orthorhombic Rb₂PdTe₂ in #71 was studied in r2SCAN+rVV10, where its Rb-projected mean phonon frequency equals 71 cm^-1, its Pd-projected mean phonon frequency equals 131 cm^-1 and its Te-projected mean phonon frequency equals 99 cm^-1.